DFT results

Q: What does r2SCAN+rVV10 with HSE06 band edges give for a tetragonal HgI2(001)/tetragonal NdOCl(001) junction (remark: 4f levels left out)?
A: The valence-band offset (film minus the substrate) is 1.55 eV and the conduction-band offset (film minus the substrate) is -2.62 eV.

Q: What does r2SCAN+rVV10 give for the hexagonal Ti2AlC(0001)/orthorhombic BaTiO3(100) interface (remark: this method failed a lab check: work of separation)?
A: The work of interfacial separation is 3.15 J/m^2.

Q: What does r2SCAN+rVV10 give for the rhombohedral NaInS2(10-14)/orthorhombic MoO3(100) interface?
A: The work of interfacial separation is 0.432 J/m^2, the shortest nearest-neighbor distance across the interface is 2.35 angstrom and the interface dipole Δ is -0.780 eV.

Q: What does r2SCAN+rVV10 with HSE06 band edges give for P63/mmc BN(0001) on R-3m RbSmSe2(0001) (remark: 4f levels left out)?
A: The valence-band offset (film minus the substrate) is -4.32 eV and the conduction-band offset (film minus the substrate) is -1.31 eV.

Task: estimate the r2SCAN+rVV10 with HSE06 band edges result for a cubic Au(111)/orthorhombic GdAlO3(110) Schottky contact (remark: this method failed a lab check: a barrier's change between two metals on one substrate; 4f levels left out).
Answer: electron injection barrier 3.39 eV and hole injection barrier 3.44 eV

Q: What does DFT-r2SCAN give for O3Tl2Zr [Pnma]?
A: The volume per atom is 17.9 Å^3/atom.

Q: What does r2SCAN+rVV10 give for the cubic Li(100)/rhombohedral MgCN2(01-12) interface (remark: this method failed a lab check: work of separation)?
A: The work of interfacial separation is 0.385 J/m^2.

Q: What does r2SCAN+rVV10 with HSE06 band edges give for Fdd2 PdF4(100) on P41212 SiO2(101)?
A: The valence-band offset (film minus the substrate) is -0.476 eV and the conduction-band offset (film minus the substrate) is -5.08 eV.

Task: estimate the r2SCAN with HSE06 band edges result for WC in contact with GaAs(110) (remark: this method failed a lab check: a barrier's change between two contacts on one III–V crystal; this method failed a lab check: a barrier's change between two nitrides or other such compounds on Si or Ge).
Answer: electron injection barrier 0.564 eV and hole injection barrier 0.662 eV

Q: What does DFT-r2SCAN give for bromine in platinum at 400 K?
A: The segregation energy at the most favorable site is -1.49 eV and the volume change per solute atom is 5.98 Å3.

Q: What does r2SCAN+rVV10 give for P63/mmc Ti2AlN(10-10) on P21/c CaTiSiO5(100)?
A: The shortest nearest-neighbor distance across the interface is 1.86 angstrom and the interface dipole Δ is 0.264 eV.

Q: What does DFT-r2SCAN give for Ti5Si3 on Si(001)?
A: The interface energy is 1.03 J/m^2.

Q: What does r2SCAN+rVV10 give for the hexagonal Pd2Si(10-10)/tetragonal BaAu2O4(100) interface (remark: this method failed a lab check: work of separation)?
A: The work of interfacial separation is 3.24 J/m^2.

Task: estimate the r2SCAN+rVV10 result for the cubic Li(110)/TaN(11-20) [P-62m] interface, fit 3.
Answer: shortest nearest-neighbor distance across the interface 1.92 angstrom

Task: estimate the r2SCAN+rVV10 with HSE06 band edges result for a cubic Li2Se(110)/rhombohedral Ba2BiSbO6(11-20) junction.
Answer: valence-band offset (film minus the substrate) 0.539 eV and conduction-band offset (film minus the substrate) 1.51 eV

Task: estimate the r2SCAN+rVV10 result for the cubic Ar(110)/orthorhombic ZrO2(100) interface, fit 4.
Answer: work of interfacial separation 0.175 J/m^2, shortest nearest-neighbor distance across the interface 3.38 angstrom and interface dipole Δ -0.327 eV